Calculations on a Ga atom (bonded to 4 O at 1.82 to 1.87 Å) (the 2nd highest in coupling of 3 such) in amorphous In-Ga-Zn-O (In:Ga:Zn = 1:1:4) (quenched structure 2, no defects) with LAK on r²SCAN geometries (remark: such values missed their lab check; a learned potential made the glass) yield a ⁷¹Ga quadrupolar coupling constant C_Q of 16.1 MHz.

With HSE06 on r²SCAN geometries, we obtain for a Ga atom (bonded to 4 O; 2.92 Å from the defect) at interstitial H (charge +1; as a hydroxyl; nearest metals Ga at 2.5 Å, Ga at 2.6 Å, Zn at 2.6 Å, In at 2.7 Å and Ga at 2.9 Å) in a-InGaZnO<sub>4</sub> (low density, 5.24 g/cc) (remark: such values missed their lab check; a learned potential made the glass) a ⁷¹Ga quadrupolar coupling constant C_Q of 17.8 MHz.

With LAK on r²SCAN geometries, we obtain for a Ga atom (bonded to 4 O at 1.79 to 1.87 Å) in amorphous In-Ga-Zn-O (In:Ga:Zn = 1:3:6) (quenched structure 3, no defects) (remark: such values missed their lab check; a learned potential made the glass) a ⁷¹Ga quadrupolar coupling constant C_Q of -15.5 MHz.

Calculations on a Ga atom (neighbours O at 1.84, 1.87, 1.93 and 2.15 Å; H at 1.73 Å; nearest metal Ga at 3.10 Å; 1.73 Å from the defect) at an O vacancy holding one H (charge +1; as H on metal; the missing O was bonded to 2 In and 1 Ga; nearest metals Ga at 1.7 Å, In at 2.2 Å, In at 2.3 Å, Zn at 2.7 Å and Zn at 3.5 Å) in amorphous In-Ga-Zn oxide (In:Ga:Zn = 4:2:3) with r2SCAN meta-GGA (remark: such values missed their lab check; a learned potential made the glass) yield a ⁷¹Ga quadrupolar coupling constant C_Q of -23.1 MHz and an EFG asymmetry parameter η of 0.80.

Calculations on a Ga atom (bonded to 4 O; 3.75 Å from the defect) at interstitial H (charge -1; as a hydroxyl; nearest metals Zn at 2.4 Å, Zn at 2.5 Å, Zn at 2.6 Å, Zn at 2.8 Å and Ga at 2.8 Å) in non-crystalline Ga-Zn oxide of metal composition Ga:Zn = 2:1 with LAK on r²SCAN geometries (remark: such values missed their lab check; a learned potential made the glass; metals trap two of the electrons, and in HSE06 such forms are almost never as stable as charge +1; includes a lasting rearrangement of the glass) yield a ⁷¹Ga quadrupolar coupling constant C_Q of 13.9 MHz.

Calculations on a Ga atom (bonded to 4 O; 3.70 Å from the defect) at an O vacancy (charge 0; the missing O was bonded to 1 In and 2 Ga; nearest metals In at 1.5 Å, Ga at 1.8 Å, Ga at 2.5 Å, Ga at 3.4 Å and Ga at 3.7 Å) in non-crystalline In-Ga oxide of metal composition In:Ga = 1:5 with r2SCAN meta-GGA (remark: such values missed their lab check; a learned potential made the glass) yield a ⁷¹Ga quadrupolar coupling constant C_Q of 15.5 MHz and an EFG asymmetry parameter η of 0.85.

Calculations on a Ga atom (bonded to 4 O; 2.95 Å from the defect) at an O vacancy holding one H (charge +1; as H on metal; the missing O was bonded to 3 Ga; nearest metals Ga at 1.8 Å, Ga at 2.3 Å, Ga at 2.8 Å, Ga at 3.0 Å and Ga at 3.1 Å) in amorphous In-Ga-Zn-O (In:Ga:Zn = 1:4:1) with LAK on r²SCAN geometries (remark: such values missed their lab check; a learned potential made the glass) yield a ⁷¹Ga quadrupolar coupling constant C_Q of 23.4 MHz.

With LAK on r²SCAN geometries, we obtain for a Ga atom (neighbours O at 1.84, 1.93, 2.10, 2.15 and 2.26 Å; H at 1.68 Å; nearest metal Ga at 2.93 Å; 1.68 Å from the defect) at interstitial H (charge -1; as H on metal; nearest metals Ga at 1.7 Å, Ga at 2.0 Å, Ga at 2.2 Å, Ga at 2.7 Å and Ga at 2.9 Å) in non-crystalline Ga-Zn oxide of metal composition Ga:Zn = 5:1 (remark: such values missed their lab check; a learned potential made the glass; usually not the lowest form at this charge) a ⁷¹Ga quadrupolar coupling constant C_Q of -30.1 MHz and an EFG asymmetry parameter η of 0.69.